{"formula": "VP2", "sg": "#12", "case": "r²SCAN geometry, b < c < a setting", "xc": "HSE", "remark": "its Fermi surface is small, so slight doping could change this greatly", "⟨v_F⟩ [×10⁵ m/s]": 4.26}